[PBE] Mg₆Se₂STe₃ in P-62m: transverse speed of sound in a polycrystal = 2.333 km/s, elastic Debye temperature = 272.1 K
[PET-OMat-S (machine-learned potential)] Li₄Zn₄AsP₃ in P-43m: transverse speed of sound in a polycrystal = 3.741 km/s, elastic Debye temperature = 482.1 K
[PBE] Li₂TaNbO₆ in Amm2: transverse speed of sound in a polycrystal = 2.168 km/s, elastic Debye temperature = 299.2 K
[SevenNet-0 (machine-learned potential)] CdCoSn₂O₆ in R3: transverse speed of sound in a polycrystal = 2.433 km/s, elastic Debye temperature = 350.8 K